Simulation summary

compound; case; functional; remark; electric quadrupole coupling constant C_Q of the O-17 nucleus [MHz]
amorphous InGaZnO4 (cooled at 3 K/ps); "O atom (bonded to 1 In and 2 Ga; 3.56 Å from the defect) at an O vacancy holding one H (charge -1; as H on metal; the missing O was bonded to 1 In, 1 Ga and 2 Zn; nearest metals Zn at 1.6 Å, Zn at 1.9 Å, Ga at 2.2 Å, In at 2.6 Å and Ga at 3.0 Å)"; HSE06 on r²SCAN geometries; "such values missed their lab check; a learned potential made the glass; metals trap two of the electrons, and in HSE06 such forms are almost never as stable as charge +1; the sign means little, as η is near 1"; 2.43